1. hydroxylated α-cristobalite SiO2(101) (single silanols, 4.9 OH/nm²), reaction O-H* + O-AlMe2* → (O)2AlMe* + CH4 (later ligand exchange; following O-H* + AlMe3 → O-AlMe2* + CH4; the grafted Al is bonded to one O and one OH of the surface), 1.63 nm² surface cell: r2SCAN+rVV10 highest occupied level of the slab relative to the vacuum level after the reaction and removal of any gaseous product -7.84 eV, E_LUMO of the reacted slab vs. vacuum (any gas-phase product removed) -1.48 eV, change in slab dipole per cell along the outward normal from before to after the step, once any volatile product has left 0.24 e Å